Crystal; Case; Method; Remark; Result
α-cristobalite SiO2(101) at a single-silanol coverage of 4.9 groups/nm²; "etch step (*NH)(*O)2SiF + HF(g) + H2O(g) → (*NH)(*O)SiF2 + *OH + H2O(g) (HF breaking the Si-O back bond, with H2O as the proton's relay; NH in place of one of the site's O neighbours), lateral cell size: 1.63 nm²"; HSE06-D3(BJ)//r2SCAN+rVV10 with a ωB97M-V cluster correction; r2SCAN+rVV10 missed its lab check on barriers; "activation energy from the adsorbed state 1.14 eV; transition-state energy relative to the separated reactants 0.01 eV; reverse barrier from the adsorbed products 0.48 eV"
Si(001)-(2×1) with all other surface sites capped by Cl; reaction B2H6(g) → BH3* + BH3(g) (dissociative adsorption) at the two atoms of one dimer (bare Si and bare Si), 2.36 nm² simulation cell; HSE06-D3(BJ)//r2SCAN+rVV10; "r2SCAN+rVV10 missed its lab check on barriers; the saddle covers only part of the step"; "activation energy from the adsorbed state 0.22 eV; transition-state energy relative to the separated reactants -0.31 eV; ΔE‡_overall, largest rise from any state to a subsequent one, desorption step included 0.52 eV"